1. monoclinic CuGaAl2O5 [No. 12]: r2SCAN meta-GGA enthalpy of formation -2.5 eV atom⁻¹
2. orthorhombic Mo4CH2 [No. 55]: r2SCAN meta-GGA calculated band gap Eg 0.0 eV
3. ZnInHfN3 [Pca21]: r2SCAN meta-GGA magnetic moment 0.0 Bohr magnetons per atom
4. hexagonal Mn2B5 [No. 194]: r2SCAN meta-GGA G 255 GPa, Young's modulus 595 GPa
5. rhombohedral BiSb2S5 [No. 166]: r²SCAN+rVV10 V/N 27 Å^3/atom
6. trigonal Co2NbMoS6 [No. 156]: r²SCAN+rVV10 calculated min. direct gap 0.12 eV
7. monoclinic Al3C2 [No. 15]: r2SCAN meta-GGA magnetic moment 0.0 Bohr magnetons per atom
8. trigonal chromium(III) telluride (Cr2Te3) [No. 163]: r2SCAN meta-GGA enthalpy of formation -0.5 eV atom⁻¹
9. monoclinic Na2Ni2(SO4)3 [No. 15]: r²SCAN+U calculated band gap Eg 4.0 eV
10. CuMgAlTe3 [P21/c]: r²SCAN+rVV10 magnetic moment 0.0 Bohr magnetons per atom
11. monoclinic SrRh2Se4 [No. 11]: r2SCAN meta-GGA V/N 24 Å^3/atom
12. monoclinic Ti2NbAl2 [No. 12]: r2SCAN meta-GGA enthalpy of formation -0.3 eV atom⁻¹
13. orthorhombic Ca5GeP2 [No. 63]: r2SCAN meta-GGA enthalpy of formation -1.1 eV atom⁻¹
14. monoclinic MnAlSi2 [No. 12]: r2SCAN meta-GGA (remark: the magnetic order is undecided) magnetic moment 0.5 Bohr magnetons per atom
15. orthorhombic SnRu2Se4 [No. 41], NM calculation: r²SCAN+rVV10 ρ 7.27 g/cm^3, E_coh per atom 4.21 eV atom⁻¹
16. monoclinic NbWO5 [No. 15]: r²SCAN+U ρ 6.91 g/cm^3, formation energy with respect to competing phases 32 meV per atom
17. orthorhombic CoNi3Si2 [No. 31]: r2SCAN meta-GGA (remark: the magnetic order is undecided) largest atomic magnetic moment 0.42 μ_B, spontaneous magnetization 0.00 T, absolute value of the spin polarization at EF 0.00 %, energy gain of the FM state over the most stable alternative spin configuration -2 meV per magnetic atom
18. orthorhombic SnIr2O6 [No. 60]: r²SCAN+rVV10 magnetic moment 0.0 Bohr magnetons per atom
19. monoclinic Bi2SnTe5 [No. 6]: r²SCAN+rVV10 magnetic moment 0.0 Bohr magnetons per atom
20. Cu2VO5 [Pnnm]: HSE06 hybrid DFT enthalpy of formation -1.3 eV atom⁻¹
21. monoclinic ordered Ge0.4Si0.6Se [No. 4]: r²SCAN+rVV10 V/N 26 Å^3/atom
22. hexagonal MoSbS4 [No. 194]: r²SCAN+rVV10 magnetic moment 0.0 Bohr magnetons per atom
23. WSbO5 [P1]: r²SCAN+rVV10 enthalpy of formation -2.0 eV atom⁻¹
24. orthorhombic Ti2Au5As2 [No. 63]: r²SCAN+rVV10 enthalpy of formation -0.4 eV atom⁻¹
25. ErFe4P2 [P42/mnm]: r2SCAN meta-GGA (remark: 4f moments left out) largest atomic magnetic moment 2.68 μ_B, spontaneous magnetization 1.25 T, absolute value of the spin polarization at EF 66 %, energy gain of the FM state over the most stable alternative spin configuration 42 meV per magnetic atom
26. tetragonal NaMn2PtAs [No. 129]: r2SCAN meta-GGA magnetic moment 0.0 Bohr magnetons per atom
27. monoclinic SrZr2VN5 [No. 14]: r²SCAN+rVV10 V/N 14 Å^3/atom
28. monoclinic Mg2B5 [No. 12]: r2SCAN meta-GGA enthalpy of formation 0.0 eV atom⁻¹
29. monoclinic Mn3NbO6 [No. 15]: r2SCAN meta-GGA V/N 12 Å^3/atom
30. orthorhombic PtSnS2 [No. 31]: r²SCAN+rVV10 magnetic moment 0.0 Bohr magnetons per atom
31. orthorhombic Zr2PON [No. 59]: r²SCAN+rVV10 V/N 14 Å^3/atom
32. cubic CsCrN2 [No. 227]: r2SCAN meta-GGA largest atomic magnetic moment 0.99 μ_B, spontaneous magnetization 0.17 T, absolute value of the spin polarization at EF 81 %, energy gain of the FM state over the most stable alternative spin configuration 33 meV per magnetic atom